## orthorhombic Ga$_2$Al$_2$InCuO$_8$ (Imm2)
GGA-PBEsol results
transverse speed of sound in a polycrystal: 3.312 km/s
elastic Debye temperature: 507.6 K

## orthorhombic In$_3$Ir$_3$ZrHf$_2$Mg$_3$ (Imm2)
GGA-PBEsol results
transverse speed of sound in a polycrystal: 2.140 km/s
elastic Debye temperature: 275.6 K

## monoclinic ZnC$_4$H$_4$Se$_2$S$_2$ (C2)
PET-MAD-S 1.6 (machine-learned potential) results
transverse speed of sound in a polycrystal: 2.026 km/s
elastic Debye temperature: 256.2 K

## monoclinic PtFrClF$_5$ (Cm)
GGA-PBEsol results
transverse speed of sound in a polycrystal: 0.758 km/s
elastic Debye temperature: 91.84 K

## orthorhombic ordered Rb$_{0.75}$Na$_{0.25}$I (Cmmm)
GGA-PBEsol results
transverse speed of sound in a polycrystal: 1.256 km/s
elastic Debye temperature: 117.7 K

## monoclinic Cu$_6$Zn$_2$MgBa$_3$ (C2/m)
GGA-PBEsol results
transverse speed of sound in a polycrystal: 1.871 km/s
elastic Debye temperature: 221.5 K

## tetragonal In$_2$Rh (P4/mmm)
GGA-PBEsol results
transverse speed of sound in a polycrystal: 2.329 km/s
elastic Debye temperature: 282.2 K

## orthorhombic SnGaZn$_2$Au$_4$La$_2$ (C222)
MACE-MPA-0 (machine-learned potential) results
transverse speed of sound in a polycrystal: 1.180 km/s
elastic Debye temperature: 141.7 K

## MgInAlSe3S (P1)
PET-OMAD-S (machine-learned potential) results
transverse speed of sound in a polycrystal: 1.968 km/s
elastic Debye temperature: 221.0 K

## orthorhombic Zn$_3$Sc$_6$Cd$_2$Mg (Cmmm)
PET-MAD-S 1.6 (machine-learned potential) results
transverse speed of sound in a polycrystal: 2.815 km/s
elastic Debye temperature: 341.3 K

## monoclinic ZnPbSrO$_2$ICl (Cm)
GGA-PBEsol results
transverse speed of sound in a polycrystal: 1.653 km/s
elastic Debye temperature: 193.4 K

## tetragonal NiK$_2$Sr$_2$O$_2$Te$_2$ (I4/mmm)
GGA-PBEsol results
remark: not the ground state
transverse speed of sound in a polycrystal: 2.155 km/s
elastic Debye temperature: 253.8 K